Calculated properties

monoclinic YSc2WHf3N8 in C2/m by DFT-r2SCAN → E_form -1.78 eV atom⁻¹
hexagonal Mg3Pt3In2 in P6_3/mcm, neutral Ne_i defect, 32-atom cell by r2SCAN-L → density of electronic states g(E) within roughly 0.4 eV on either side of the Fermi level 0.337 states/eV per atom
cubic TiCo4Cu in F-43m, neutral Co_Ti defect, 24-atom cell, from the pure elements by DFT-r2SCAN (remark: doubtful) → defect formation enthalpy ΔHf 1.85 eV
monoclinic InCuGa2O4 in C2/m, neutral Ga_Cu defect, 32-atom cell, from the pure elements by TM (remark: doubtful: it includes the strain energy of another functional's geometry) → defect formation enthalpy ΔHf -0.88 eV
Ga6Se5S, Bi substituting for Se (site 4 of 5) in a sheet, 1 in 15 by DFT-HSE06 (remark: doubtful) → electron work function 5.67 eV
grossite (CaAl4O7), Hf_Ca defect, 1 in 4 by DFT-PBEsol (remark: doubtful) → total spin magnetic moment of the cell 0.464 μ_B, highest spin magnetic moment among all atomic sites 0.254 μ_B
hexagonal B6P5N in P-62m by evGW0@r2SCAN → theoretical band-gap energy 1.02 eV
MgGa in P-6m2, (11-20) surface, 6.3 Å film by DFT-HSE06 (remark: doubtful) → density of electronic states g(E) within roughly 0.2 eV on either side of the Fermi level 0.371 states/eV per atom
Co4Ni2Pt3Cu in Cm by DFT-r2SCAN → net magnetization 1.05 Bohr magnetons per atom
monoclinic Na4H4Cl5F3 in Cm by DFT (LDA) (remark: doubtful: it includes the strain energy of another functional's geometry) → ΔH_mix relative to NaHF2 (Pnnm) and NaHCl2 (Pnnm) 49.81 meV atom⁻¹
tetragonal Y2Sb(100) surface in P4/nmm, 6.6 Å film by HISS+SOC → electron work function 3.10 eV
monoclinic NaFeSe2O8 in C2/m, Cl_O defect (site 3 of 3), 1 in 24 by DFT-r2SCAN → total spin magnetic moment of the cell 14 μ_B, highest spin magnetic moment among all atomic sites 3.941 μ_B
MgZnO2 in I41/amd by DFT-PBEsol → theoretical band-gap energy 1.85 eV [observed: Mg0.5Zn0.5O (alloy): band gap 4.5 eV (film, metastable solid solution)]
hexagonal Zr2PtGa3 in P6_3/mmc, neutral B_i defect, 36-atom cell by optB88-vdW → density of electronic states g(E) within roughly 0.4 eV on either side of the Fermi level 0.635 states/eV per atom
monoclinic SnGe in Cm, neutral Va_Ge defect (next to 2 Ge and 2 Sn), 36-atom cell, Sn-rich by DFT-r2SCAN → defect formation enthalpy ΔHf 1.74 eV
rhombohedral BaLaNO(11-20) surface in R3m, 7.5 Å film by DFT-HSE06 → mean nearest-neighbour (NN) spacing 2.326 Å, z_max − z_min of the slab's atomic positions 5.905 Å, shortest interatomic distance 2.242 Å